Simulation summary

According to r2SCAN+rVV10, As2Au2Cs3Na [Pm, #6] has an effective mass of electrons of 0.49 m0.